crystal & symmetry & case & theory & remark & result \\
\hline
beta-Ga2O3 & - & carbon dopant on an oxygen site adjacent to a nitrogen dopant on an oxygen site (CO–NO), charge +3, on the O site with 3 Ga at 1.84 to 1.94 Å & r²SCAN & such values missed their lab check, which had only other elements & initial-state Ga 2p core-level shift ΔE_B with respect to the perfect crystal for the atom at 2.1 Å from the defect centre 1.25 eV; initial-state Ga 2p core-level shift ΔE_B with respect to the perfect crystal for the atom at 2.5 Å from the defect centre 1.32 eV; Ga 2p binding energy shift from the defect-free crystal in the initial-state approximation, for one atom 2.7 Å from the defect centre (lower value of 2 site types at this distance) 0.91 eV; initial-state chemical shift of the gallium 2p binding energy, referenced to the perfect lattice, for the atom with the higher value of 2 distinct kinds lying 2.7 Å from the centre of the defect 1.98 eV; initial-state Ga 2p core-level shift ΔE_B with respect to the perfect crystal for the atom at 3.0 Å from the defect centre 1.56 eV; initial-state Ga 2p core-level shift ΔE_B with respect to the perfect crystal for the atom at 3.4 Å from the defect centre 1.24 eV \\
2H-WS2 & - & ruthenium dopant on a tungsten site (RuW) & r²SCAN+rVV10 & - & QTAIM charge of the Ru atom with the defect in the +1 charge state 0.63 e; QTAIM charge of the Ru atom with the defect in the 0 charge state 0.59 e; QTAIM charge of the Ru atom with the defect in the -1 charge state 0.60 e \\
a-InGaZnO4 (low density, 4.75 g/cc) & - & In atom (bonded to 4 O; to 5 O without the defect; 2.49 Å from the defect) at an O vacancy (charge +2; the missing O was bonded to 2 In and 1 Ga; nearest metals In at 1.9 Å, In at 2.5 Å, Ga at 2.7 Å, Ga at 3.4 Å and In at 3.8 Å) & r²SCAN & not checked against measurements; a learned potential made the glass; without the cell's charged background, about 0.2 eV higher per unit of positive charge; with the core hole its sign may differ & initial-state In 1s core-level binding energy shift relative to the In average in the defect-free film 0.56 eV; In 1s binding energy shift without final-state effects, relative to the same atom in the absence of the defect 0.55 eV \\
ZrSi & Cmcm & interstitial O & PBEsol + defect scattering theory & not checked against measurements & Δρ_0,avg/c in the dilute limit 22.1 μΩ cm per at.% \\
bare monoclinic HfO2(-111) & - & ordered monolayer of the phosphonic acid C8H19O3P (R-PO(OH)2 → RPO3H* + H*, R = octyl, H* on a surface anion), 2.29 molecules per nm², 1 per cell & r²SCAN+rVV10 on rev-vdW-DF2 geometries & this kind of calculation missed its lab check; such changes were mostly too negative; protons moved, so the layer isn't quite the equation's product & surface-dipole contribution to the work function change on coating (vacuum-level step, no band bending) -1.25 eV \\
Cu substituting for Co at the coincidence interface of Si-terminated CoSi2(111) with N-terminated WC-type TaN(0001) & - & one solute atom per 0.86 nm², matched at 7:12 surface cells, rotated by 10.9°, TaN strained by -2.2% and -2.2% & r²SCAN & not checked against measurements; an idealized interface, with no sites tried inside the TaN; a lower structure may exist; the clean interface may be only metastable & solute segregation energy to the energetically preferred site from a substitutional site in bulk CoSi2 (negative if bound) -0.20 eV \\
NEt3 adsorbed on β-Si3N4(0001) with 6.0 F and 6.0 NH per nm² & - & coverage 0.67 per nm², intact & r²SCAN+rVV10 & - & Bader charge on the adsorbate (net, positive for electron loss) 0.04 e; adsorption-induced vacuum level shift -0.20 eV \\
SOCl2 adsorbed on α-quartz SiO2(0001) with 9.7 geminal silanols per nm² & - & coverage 0.70 per nm², intact & r²SCAN+rVV10 & this method missed its lab check & adsorption energy E_ads (negative = exothermic) -0.39 eV \\
monoclinic P21/c ZrO2 with 6.25% cation-site Al doping and 1.56% of O sites vacant for charge compensation & - & stress-free, one quasi-random Zr30Al2O63 cell & HSE06 & not checked against measurements & calculated bandgap energy (counting any defect levels) 5.32 eV \\
gas-phase reaction TiI(NMe2)3 → Ti(NMe2)3 + I & - & - & ωB97M-V//PBE0-D3(BJ) & unsure, as CCSD(T) disagrees & enthalpy of bond dissociation at 298 K 315.0 kJ/mol; G(products) − G(reactants) at 298 K and 1 bar 272 kJ/mol; G(products) − G(reactants) at 500 K and 1 bar 243 kJ/mol; G(products) − G(reactants) at 700 K and 1 bar 214 kJ/mol \\
gaseous SiH(SiH3)2⁻ & - & singlet, anion of: hydridobis(silyl)silicon & ωB97X-D3(BJ) & - & Si–H interatomic distance (central atom to ligand) 1.530 angstrom; Si-Si distance (center to ligand) 2.333 Å; H-Si-Si angle (at the central atom) 93 degrees; Si-Si-Si angle (at the central atom) 90 degrees \\
bare Co(0001) surface & - & surface Co atom (bonded to H and 9 Co; level with the adsorbate-free surface's top heavy atom; one of 2 alike) beside reacted SiHCl3 (split into Cl2Si (on Co), H (on Co) and Cl (on Co)), coverage 1.19 per nm² & RPBE ΔSCF on r²SCAN+rVV10 geometries & its lab check passed, but had no case like this; its calibration, in a metal, may not carry over; other products may be lower; about the mean of a spin-split line & Co 2p3/2 binding energy (referenced to the Fermi level, calibrated to one measured line) 778.14 eV \\